DFT results

bare NiSi(010), in the setting Pnma, whose b is the shortest axis, surface Ni atom (bonded to H and 4 Si; 0.1 Å above the adsorbate-free surface's top heavy atom) beside reacted SiH2I2 (split into SiH2 (on Ni and Si), I (on Ni) and I (on Si)), coverage 0.89 per nm² | r²SCAN ΔSCF on r²SCAN+rVV10 geometries (remark: its lab check passed, but had no case like this; the thin slab distorts; the surface is metastable, as it has a lower form; other products may be lower) | Ni 2p3/2 relative binding energy (substrate line set to zero): -0.75 eV | initial-state component of the Ni 2p3/2 binding energy shift with respect to the substrate line: -0.72 eV | Ni 2p3/2 XPS shift due to final-state effects, measured from the substrate's own peak: -0.03 eV